1. P42/n Nb3Si(100) on Fm-3m SrO(100): r2SCAN+rVV10 (remark: this method failed a lab check: work of separation) work of separation 1.73 J/m²
2. I-42d CuAlSe2(110) on I-42d ZnSnP2(110): r2SCAN+rVV10 work of separation 1.56 J/m², shortest distance across 2.21 Å, interface dipole 0.09 eV
3. Pt (001) deposited on zinc blende-type BAs (110): r2SCAN+rVV10 with HSE06 band edges electron barrier 1.50 eV
4. Nb5Ge3 (110) (I4/mcm) on an YB4 (100) (P4/mbm) substrate: r2SCAN+rVV10 work of separation 2.98 J/m², shortest distance across 2.19 Å, contact potential 0.05 eV
5. NbGa3 on ZnSe(110): r2SCAN interface energy 1.20 J/m²
6. H-terminated diamond (111) contacted by Rh2Sn: r2SCAN with HSE06 band edges (remark: this method failed its lab check) electron barrier 4.81 eV, hole barrier 0.48 eV
7. MoTeS on HfSe2: r2SCAN+rVV10 binding energy 15.61 meV/Å², spacing 3.372 Å, interface dipole 0.036 eV
8. amorphous Hf0.6Sc0.4O1.8 on Ge: dielectric-dependent PBE0 (remark: a learned potential made the glass; this method failed its lab check) theoretical insulator gap 6.074 eV
9. CaF2 (111) (Fm-3m) on an Ag (111) (Fm-3m) substrate: r2SCAN+rVV10 (remark: an idealized interface; this method failed its lab check) inverse interface capacitance with frozen ions 3.8 m²/F, added equivalent oxide thickness with frozen ions 1.3 Å
10. MnSb (10-10) (P63/mmc) on a GdScO3 (001) (Pnma) substrate: r2SCAN+rVV10 (remark: this method failed a lab check: work of separation) work of separation 1.17 J/m²
11. SrSn2As2 (0001) (R-3m) on a MgB7 (011) (Imma) substrate: r2SCAN+rVV10 shortest distance across 2.34 Å, interface dipole -1.40 eV
12. CuAl2 (110) (I4/mcm) on a HfO2 (111) (Fm-3m) substrate: r2SCAN+rVV10 shortest distance across 1.82 Å, interface dipole 1.22 eV